First-principles data

Compound	Symmetry	Method	Remark	Result
Sc2PtAs	Cmcm	r²SCAN	-	density 7.55 g/cm³; energy above competing phases 112 meV/atom; cohesive energy 5.50 eV/atom; states at Fermi level 0.56 per eV per atom
Li2VF6	Pnma	r²SCAN+rVV10	the magnetic order is undecided	largest atomic moment 0.77 μB; magnetisation 0.12 T; lead of parallel spins over the best other order 0.0 meV per magnetic atom
Hg2Mo3I8	P-1	HSE06	-	calculated least direct gap 2.32 eV
K2PdSe2	Immm	HSE06	-	calculated least direct gap 2.37 eV; calculated band gap with spin-orbit coupling 1.62 eV